Computed values

Compound, Space group, System, Functional, Result, experiment
vacancy-ordered double perovskite cesium chloroplatinate, "Fm-3m, No. 225", "+1.5% biaxial strain in the (001) plane, other dimensions held", DFT (PBEsol), static dielectric constant ε0 5.8, -
FeS, P63mc, -, PET-OMat-S (machine-learned potential), E_f -0.27 eV per atom, "FeS (α, P-62c): formation enthalpy = -100 kJ/mol (298 K)"